Mg3CdTe4 (P-43m), Pb on Cd's site, an ordered alloy; hybrid DFT (HSE06) (remark: a charge may not be stable); highest stable defect charge state: 2 e
InGaZnO4 (space group R3m) with 4% W substitution on the Zn sublattice (4.9×10²⁰ cm⁻³), layered crystal, Ga and Zn never sharing a layer, neutral dopant supercell, cell not relaxed after doping (undoped r2SCAN lattice), 3m site, no spin-orbit; DFT (r2SCAN) (remark: not checked against measurements; one dopant per cell can't show mixed charge states); free electrons per dopant: 2
α-cristobalite SiO2(101) slab with 4.9 single Si–OH groups per square nanometer of surface, reaction O-Ta(NMe2)4* + N2H4 → O-Ta(NMe2)3(NHNH2)* + HNMe2 (co-reactant's ligand exchange; following O-H* + Ta(NMe2)5 → O-Ta(NMe2)4* + HNMe2; the grafted Ta is bonded to one O of the surface), cell area 1.63 nm²; r2SCAN+rVV10 (remark: the saddle covers only a later part of the step); Δμz per cell at the TS relative to the surface before reaction (z along the outward normal): 0.57 e Å
reaction CoH(PF3)4(g) + 2 SiH2I2(g) → CoSi2(s) + 4 PF3(g) + 1/2 H2(g) + 4 HI(g); ωB97M-V with measured sublimation enthalpies and rev-vdW-DF2's formation energy of the solid (remark: this method missed its lab check); ΔH(298 K) of reaction: 1.62 eV
TiSi2 (Fddd), self-supporting film (orientation (001), thickness 2.98 nm), a shortest and c longest, 14 atomic planes, 5.1 ordered H adatoms per nm² on the top side, I ∥ [100] at 300 K; PBEsol on rescaled r2SCAN geometries (remark: not checked against measurements); width-normalized ballistic conductance: 20.7 G₀/nm; ballistic electrical conductance divided by cross-section area: 0.540 ×10¹⁵ S/m²; conductance per unit cross section relative to bulk in the ballistic limit: 0.803; conductivity relative to bulk at the same constant relaxation time: 0.632; fraction of the adsorbate-free film's ballistic conductance along the same lattice direction: 0.988
hydroxylated anatase TiO2(001), with 4.7 terminal OH per nm², surface O atom (bonded to Ti, and to Ti of the adsorbate; 0.1 Å above the adsorbate-free surface's top heavy atom; one of 2 alike) beside the adsorbed product of the step (O)2Ti(NMe2)2* + H2O → (O)2Ti(NMe2)(OH)* + HNMe2 (earlier: Ti(NMe2)4 binds at O-H and loses NMe2 as HNMe2, then the grafted group loses NMe2 as HNMe2 to another O-H), coverage 0.78 per nm²; HSE06 ΔSCF on r2SCAN+rVV10 geometries (remark: its lab check passed, but had no case like this; the real surface's full reconstruction is left out; one NMe2 had taken a further hydrogen beforehand, which the equation doesn't show; the product may have lower forms); O 1s core ionization energy (relative to the vacuum level of the surface with no adsorbate, calibrated using one experimental peak): 536.31 eV; EB(O 1s) − EB(substrate O 1s): 0.56 eV
bulk LaCl3 (P63/m), etch reaction LaCl3(s) + HNMe2(g) → LaCl2(NMe2)(g) + HCl(g); ωB97M-V//r2SCAN+rVV10 (remark: only r2SCAN+rVV10 has a lab check's verdict); overall reaction energy per removed atom: 5.07 eV
monoclinic ZrO2 (P21/c), Ti on Zr's site next to a vacancy of O, charge 0, spin 1, on the O site with 3 Zr at a mean 2.09 Å, about C1 symmetry, nucleus: Ti with 6 O at 2.04 to 2.28 Å, part of the defect and with the most spin; hybrid DFT (HSE06); Voronoi atomic spin population ρ: 1.249 electrons; l = 0 projected spin population in the atom's PAW sphere: 0.013 electrons; Np↑ − Np↓ in the atom's PAW sphere: 0.017 electrons; d-orbital spin population in the atom's PAW sphere: 1.055 electrons
single interstitial Y atom in a-Ta39Al14N47, largest interstitial voids as initial sites, relaxed, arithmetic mean over sites; DFT (r2SCAN) (remark: a learned potential made the glass); Bader charge of Y at the transition state of the easiest hop: 1.88 e; atoms-in-molecules (AIM) volume of Y at the saddle of the easiest diffusion jump: 13.8 Å³; magnetic moment on Y at the transition state for the lowest-energy-barrier hop: 0 μB; NN distance of Y (saddle point, lowest-barrier hop): 2.22 Å
Ge(100)-(2×1) surface with every surface dimer terminated by one Br per atom, etch step F(g) → F (on its neighbour Ge), with none of the surface's bonds parted (the first reaction of F• near the Ge-Ge back bond of (*Ge)2GeBr2; once the site has reacted with 1 Br2), 1.28 nm² supercell; r2SCAN+rVV10 (remark: includes the strain of a crowded layer; its electronic state is in doubt; one ligand starts as a bridge to another atom); bond length of the newly formed Ge–F bond in the product state: 1.86 Å
beta-Si3N4, vacancy–hydrogen complex (V_N–H_i), nitrogen site having 3 silicon neighbours, mean distance 1.73 Å, excess of spin-up over spin-down worth 1 μB at charge +1 and 0 μB at charge 0, charge 0 relaxed to a metastable form; DD-r2SCAN (remark: one charge is never the lowest (negative U); a lower electronic state was found; such values missed their lab check); Franck–Condon energy EFC in final charge state +1, from the ground-state geometry of initial charge state 0: 1.48 eV; Huang-Rhys parameter for charge state +1, from the relaxed geometry of charge state 0: 37; ħω_eff, charge state q = +1, along the +1/0 configuration coordinate: 36 meV; Franck–Condon energy EFC in final charge state 0, from the ground-state geometry of initial charge state +1: 1.61 eV; Huang-Rhys parameter for charge state 0, from the relaxed geometry of charge state +1: 31; ħω_eff, charge state q = 0, along the +1/0 configuration coordinate: 47 meV
amorphous InGaZnO_x (In/Ga/Zn molar ratio 1/1/2), O atom (bonded to 2 In and 2 Zn at 1.95 to 2.25 Å), quenched, defect-free, sample ID 8; HSE06 on r2SCAN geometries (remark: such values missed their lab check; a learned potential made the glass); nuclear quadrupole coupling constant C_Q of ¹⁷O: 2.31 MHz
Ir(cyclo[CH2CHCHCHCHCH])(EtCp) adsorbed on Ir(100); rev-vdW-DF2 (remark: an adsorbate's ring lies on the surface, and has nearly left its metal); Bader net charge Q_ads: -0.18 e; work function shift on adsorption at 1 adsorbate per 1.86 nm²: -1.21 eV; largest harmonic frequency of the adsorbed species: 3045 cm^-1
dissociation of adsorbed SiH2I2 into adsorbed SiH2I and I on Co/Si-terminated CoSi(100) at a preadsorbed Si coverage of 13.7 nm⁻², supercell area of 1.17 nm²; harmonic transition-state theory on RPBE//rev-vdW-DF2 (remark: the reactant is unbound in this method, so this means little); log10(kf/s⁻¹) at 200 °C: 7.0; log10(kf/s⁻¹) at 300 °C: 7.9; log10(kf/s⁻¹) at 400 °C: 8.5
amorphous In-Ga-Zn oxide (In:Ga:Zn = 2:1:1), O atom (bonded to 3 In; to 4 In without the defect; 3.82 Å from the defect) at interstitial H (charge +1; as a hydroxyl; nearest metals Zn at 2.6 Å, In at 2.7 Å, In at 3.0 Å, In at 3.0 Å and In at 3.0 Å); DFT (r2SCAN) (remark: not checked against measurements; a learned potential made the glass; includes a lasting rearrangement of the glass; without the cell's charged background, about 0.2 eV higher per unit of positive charge; with the core hole its sign may differ); initial-state oxygen 1s core-electron binding energy minus its mean value in the film without defects: -0.45 eV; initial-state O 1s core-level binding energy shift relative to the same atom in the defect-free structure: -0.46 eV
gallium zinc oxide (amorphous, 1 Ga per 2 Zn), Zn atom (bonded to 5 O; 3.88 Å from the defect) at an O vacancy holding two H (charge 0; as two H on metals; the missing O was bonded to 2 Ga and 1 Zn; nearest metals Zn at 1.7 Å, Ga at 2.3 Å, Ga at 2.3 Å, Zn at 3.4 Å and Ga at 3.4 Å); DFT (r2SCAN) (remark: not checked against measurements; a learned potential made the glass; with the core hole its sign may differ); initial-state zinc 1s core-electron binding energy minus its mean value in the film without defects: -0.29 eV; initial-state Zn 1s core-level binding energy shift relative to the same atom in the defect-free structure: -0.18 eV
bare HfO2(-111) in the monoclinic phase, reaction GaEt3 → GaEt2* + Et* (dissociative adsorption), 1.31 nm² supercell; transition-state theory on rev-vdW-DF2//r2SCAN+rVV10 (remark: r2SCAN+rVV10 missed its lab check on barriers; a lower path may exist); log₁₀ of the first-order rate constant for reaction from the adsorbed state, in s⁻¹, at 100 °C: 7.0; log₁₀ of the first-order rate constant for reaction from the adsorbed state, in s⁻¹, at 200 °C: 8.3; log₁₀ of the first-order rate constant for reaction from the adsorbed state, in s⁻¹, at 300 °C: 9.1; log₁₀ of the first-order rate constant for reaction from the adsorbed state, in s⁻¹, at 400 °C: 9.7
potassium-doped HfO2, monoclinic P21/c polymorph, 6.25% cation-site substitution, 4.69% of O sites vacant as compensation, zero stress, one Hf30K2O61 special quasirandom structure (SQS); r2SCAN+rVV10 (remark: not checked against measurements; the polar phase is strongly distorted); energy difference from the polar Pca2_1 phase, E − E(Pca2_1): -34.2 meV per formula unit
the aqueous equilibrium [Ge(HPO4)(OH)3]⁻ + H3PO4 + H2O ⇌ [Ge(H2PO4)2(OH)3(H2O)]⁻, ligand, in any protonation state: phosphate; PBE0-D3(BJ)/SMD//B3LYP-D4 with 12 explicit outer waters (remark: not checked against measurements, and ωB97M-V/SMD's mean absolute error on binding constants is 2.5 log units); base-10 logarithm of the equilibrium constant at 25 °C: 3.2
WCl* → W* + Cl* on Si-terminated tetragonal WSi2(112) with 4.8 preadsorbed I atoms per nm², supercell area of 1.24 nm²; harmonic transition-state theory on optB88-vdW//rev-vdW-DF2 (remark: the same calculation in rev-vdW-DF2 missed its lab check on clean surfaces' barriers; the saddle has no imaginary mode on a rigid slab; the surface itself rearranges; the layer rearranges into a higher form than its reference, and a lower one may exist); log10(kf/s⁻¹) at 200 °C: 7.9; log10(kf/s⁻¹) at 300 °C: 8.7; log10(kf/s⁻¹) at 400 °C: 9.2
amorphous InGaZnO_x (In/Ga/Zn molar ratio 3/2/1), O atom (neighbours Ga at 1.90 Å (which has 4 O), Ga at 1.93 Å (4 O), Ga at 2.21 Å (5 O), In at 2.22 Å (6 O)), quenched, defect-free, sample ID 4; DFT (r2SCAN) (remark: not checked against measurements; a learned potential made the glass); initial-state oxygen 1s core-electron binding energy minus its mean value in the film without defects: 0.58 eV
triply Si-backbonded Si dangling-bond defect with additional H close to where HfSiO4 meets the (001) face of silicon, depth 0.6 Å in the Si, lower (001) face against HfSiO4, interface 2; DFT (r2SCAN) (remark: one site in one model; a lower structure may be missing; the same calculation in HSE06 missed its lab check); hydrogen binding energy at εF = ε_VBM(Si), taking interstitial H at a depth of 7.9 Å in Si as the reference (positive when binding is favourable): 2.20 eV; Eb (relative to H_i at 7.9 Å depth in Si, EF = EV + Eg/2 of Si, positive if bound): 2.58 eV; energy cost of moving the bound H to an interstitial site 7.9 Å into the Si when the Fermi level lies at the Si conduction band minimum (CBM): 2.39 eV
Sb-substituted GaAs (F-43m, As-site dopant fraction 6.25%, dopant concentration 1.4×10²¹ cm⁻³), neutral impurities periodically arranged on sites of -43m symmetry, cell dimensions from r2SCAN for the undoped crystal; DFT (r2SCAN) (remark: not checked against measurements); average bond length around Sb: 2.584 Å; magnitude of the Sb off-centring from the lattice site: 0.00 Å; average nearest-neighbor distance of the replaced atom in the undoped crystal: 2.454 Å
the reaction SiHI3* → SiHI2* + I* on Ni-terminated δ-Ni2Si(100) (axes b < a < c) precovered with 2.9 PF3 per nm², 1.05 nm² cell; harmonic transition-state theory on rev-vdW-DF2 (remark: this method missed its lab check on clean surfaces' barriers; the layer rearranges into a higher form than its reference, and a lower one may exist); log10 of the reverse reaction rate per site in s⁻¹ at unit coverages and 300 °C: 1.6; base-10 logarithm of the reaction probability per incident gas molecule at 300 °C, if not blocked by the layer: 0.0